Calculated properties

According to r2SCAN+rVV10, the (110) CrPt5 surface in P4/mmm (7.7 Å thick) has an electron work function of 5.33 eV.
At the r²SCAN level, a sheet of Hf2Ti2Se7Te shows an electron work function of 5.30 eV.
According to r2SCAN+rVV10, the (010) surface of Sc7Ge2Te2 in Imm2 (6.9 Å film) has an electron work function of 4.00 eV.
At the r²SCAN level, the (100) MoIr2Co surface in I4/mmm (3.8 Å thick) shows an electron work function of 5.10 eV.
According to r²SCAN, the (11-20) TaNbInC surface in P-6m2 (4.7 Å thick) has an electron work function of 3.77 eV.
According to PBEsol, the (10-10) ScTiNi surface in P-62m (9.1 Å thick) has an electron work function of 3.55 eV.
According to PBEsol, the (10-10) Y2Pt4InGa surface in P-3m1 (11.5 Å thick) has an electron work function of 3.80 eV.
At the LDA level, the (11-20) GeSi3C surface in R-3m (5.4 Å thick) shows an electron work function of 4.74 eV.